First-principles data

r²SCAN+rVV10 predicts that a surface Ga atom (bonded to 3 N, and to O of the adsorbate; level with the adsorbate-free surface's top heavy atom) beside intact adsorbed O3 on bare GaN(10-10) (coverage 1.01 per nm²) (remark: at best metastable, as a reacted form is lower) has a minimum Ga–N bond length of 1.91 angstrom, a d_max(Ga–N) of 1.98 angstrom and a Ga–O(ads) bond length of 1.85 angstrom.